First-principles data

We ran strained cells' levels (r²SCAN, without spin-orbit coupling) on InI2 [Pnna, no. 52] and found that its deformation potential constant for holes is 3.7 eV.
When HfSe5 [Cmcm] is calculated with r²SCAN, with independent particles, the k (film, λ = 365 nm) is 1.18 and the optical constant n of the film at a wavelength of 365 nm is 2.29.
When Cd(SH)Br [P63mc] is calculated with r²SCAN+rVV10, the theoretical minimum direct band gap is 3.04 eV.
When the (100) surface of PbRhTe [P21/c] is calculated with DFT-r2SCAN, the work function is 3.9 eV.
We ran r²SCAN+rVV10 on ordered ZnSe0.75S0.25 [P-43m, no. 215] (temperature: 300, grain: 20) and found that its highest principal lattice thermal conductivity (LTC) at 300 K from an r2SCAN phonon BTE calculation is 17.98 W/(m·K), its directionally averaged lattice thermal conductivity κ_l at 300 K for a monoisotopic composition (Peierls–Boltzmann equation, r2SCAN) is 18.69 W/(m·K), its r2SCAN BTE 4ph share of heat-carrying phonon scattering at T = 300 K is 15.0 %, its κ-weighted median phonon MFP (r2SCAN, BTE, 300 K) is 278.2 nm, its a-axis lattice thermal conductivity at 300 K (r2SCAN, phonon BTE) is 17.98 W/(m·K) and its lattice thermal conductivity along the b axis at 300 K (BTE, r2SCAN) is 17.98 W/(m·K).
When Pb3SiO8 [Immm] is calculated with DFT-r2SCAN, the V/N is 12 Å³/atom.
When CuMg2InS4 [Pmn21, no. 31] (bands: hse06, direction: fastest, kelvin: 600, field: 100, length: 50) is calculated with ensemble Monte Carlo (on r²SCAN's valleys corrected by HSE06), the peak electron drift velocity at 600 K is 1.145 10⁷ cm/s, the field strength at which the electron drift velocity rises to 90% of its maximum (T = 600 K) is 80 kV/cm, the field strength at which the electron velocity peaks at 600 K is 110 kV/cm, the relative decrease in electron velocity between the peak-velocity field and twice that field at 600 K is 28 %, the 600 K electron drift velocity under an applied field of 100 kV/cm is 1.13 10⁷ cm/s and the average carrier energy for electrons at 600 K under a 100 kV/cm applied field is 0.239 eV.
We ran Boltzmann equation in r²SCAN+rVV10 on Cu2CdSiTeSe3 [Cm] and found that its proportion of κ_L due to wave-like phonon tunnelling at 300 K (Boltzmann equation, r2SCAN) is 3.24 %, its r2SCAN Boltzmann-transport lattice thermal conductivity anisotropy (highest/lowest direction) at 300 K is 1.20, its lattice contribution to the thermal conductivity along the least conducting axis at 300 K, calculated by solving the BTE with the r²SCAN functional is 2.92 W/(m·K), its mean relative phonon linewidth at 300 K (BTE, r2SCAN) is 3.17 %, its κ_l,avg (300 K, phonon BTE, r2SCAN) is 3.27 W/(m·K) and its average lattice thermal conductivity at 300 K for a grain size of 20 nm (r2SCAN+rVV10) is 0.931 W/(m·K).
We ran r²SCAN+rVV10 on Ho4GaSe3 [Pm-3m, no. 221] and found that its formation energy is -1.8 eV atom⁻¹.
When the (20-1) surface of Fe8Al2Ge [C2/m] is calculated with DFT-r2SCAN, the surface energy γ is 1.9 J/m2.
We ran DFT-r2SCAN on CaAg2Ge2 [I4/mmm, no. 139] and found that its r2SCAN square-wire resistivity ρ (w = 8 nm, T = 300 K, any SOC correction included) is 21.7 uOhm cm, its Drude relaxation time at 300 K (r2SCAN, with any spin-orbit correction) is 14.4 fs, its phonon contribution to the resistivity at 77 K from Ziman's formula with the r2SCAN functional and any spin-orbit coupling (SOC) correction is 2.08 uOhm cm, its ω_p (r2SCAN + SOC correction, if any) is 5.40 eV, its temperature coefficient of the phonon-limited resistivity at 300 K (r2SCAN, with any spin-orbit correction) is 0.354 % per K and its r2SCAN electrical resistivity anisotropy ratio (max/min, including any SOC correction) is 1.70.
We ran AMSET without the carriers' screening of phonons (r²SCAN's bands fitted to HSE06's, with spin-orbit coupling) on chalcopyrite BeSnAs2 [I-42d] and found that its polar optical phonon (POP) fraction of intrinsic hole scattering at 900 K is 89 %, its thermoelectric power factor (PF) anisotropy ratio, best/worst axis, with hole doping optimized for the best axis (AMSET, T = 900 K) is 1.1, its p-type PF_max (AMSET, best axis, 900 K) is 57.6 μW/(cm K²), its electrical conductivity σ computed with AMSET for 10¹⁹ cm⁻³ hole doping at 900 K is 107 S/cm and its hole drift mobility μ computed using AMSET at a carrier density of 10¹⁹ cm⁻³ and 900 K is 67 cm2/V·s.
When cation-ordered orthorhombic ZnTiN2 is calculated with DFT-r2SCAN, the density is 4.90 g/cc, the energy relative to competing phases is -57 meV atom⁻¹ and the atomization energy per atom is 5.00 eV atom⁻¹.
We ran DFT-HSE06 on Tl2MgSnS4 [I-42m, no. 121] and found that its theoretical bandgap energy is 1.4 eV.
We ran DFT-r2SCAN on LaYO2(O2) [Cm] and found that its high-frequency dielectric constant ε_∞ (r2SCAN) is 4.03.
We ran DFT-r2SCAN on Zr7SiO16 [Imm2, no. 44] (NM calculation) and found that its density is 5.18 g/cc and its atomization energy per atom is 7.26 eV atom⁻¹.